DFT results

At the hybrid DFT (HSE06) level, In-site Al complexed with added H near the boundary between amorphous Al2O3 and the (001) face of bixbyite In2O3 (depth into In2O3 (bixbyite) from interface 1: 6.6 Å) (remark: one site in one model; a metastable level; its depth differs with its charge; this method missed its lab check) shows an ε(+3/+2) above EV of bixbyite In2O3 of 1.39 eV and an ε(+2/+1) above EV of bixbyite In2O3 of 0.17 eV.